{"formula": "CaMg14Cu", "sg": "Amm2", "xc": "r²SCAN", "ρλ figure of merit along the worst transport axis [×10⁻¹⁶ Ω m²]": 20.6}
{"formula": "Hf2TiInN", "sg": "P4/mmm", "xc": "r²SCAN", "magnetization M [μB/atom]": 0.00}
{"formula": "Cs₂Cd₃Cl₈", "sg": "C2/m, #12", "xc": "r2SCAN+rVV10 shifted to the HSE06 gap", "RI (long-wavelength limit)": 1.69, "electronic part of the relative permittivity (ε_el)": 2.85, "n at 589 nm": 1.71, "optical anisotropy Δn in the long-wavelength limit": 0.006, "Δn(589 nm)": 0.007, "constringence": 40}
{"formula": "LiPa₂UO₈", "sg": "F222, #22", "xc": "r²SCAN", "conduction-band density-of-states effective mass [m₀]": 17, "effective DOS N_c (T = 300 K) [per cm³]": 1.7e+21, "energy separation to the next conduction band of the same spin [eV]": 0.00, "energy offset to the CBM of the other spin channel [eV]": 0.32, "effective mass of a hole (m*_h) [m₀]": 23, "DOS effective mass m*_DOS (holes) [m₀]": 11}